DFT results

Within r2SCAN+rVV10, Ca3Zr2O7 in the Ruddlesden-Popper structure (SG Cmc21, stress = 0, ideal RP axes a ≤ b) (remark: this method missed its lab check) is found to have a soft-mode frequency (E ∥ a) of 195 cm⁻¹, a b-axis soft-mode frequency of 195 cm⁻¹, a soft-mode frequency along the c axis of 95 cm⁻¹, a soft-mode fraction of the ionic dielectric constant along a of 0.13, a fraction of the b-axis ionic permittivity due to the soft mode of 0.13 and a fractional soft-mode contribution to ε_ion along c of 0.14.